Calculated properties

When a surface Cu atom (bonded to 8 Cu, and to N of the adsorbate; 0.2 Å above the adsorbate-free surface's top heavy atom; one of 3 alike) beside the adsorbed product of the step N2H4 → NHNH2* + H* (N2H4 dissociates at a bond to H) on clean Cu(100) (coverage = 0.99/nm2) is calculated with r²SCAN on r²SCAN+rVV10 geometries (remark: the product may have lower forms), the ground-state Bader charge of Cu is 0.26 e, the Bader charge of Cu with the core hole (hole charge included) is 0.74 e and the peak-to-peak variation of the initial-state copper 2p3/2 shift among like atoms is 0.20 eV.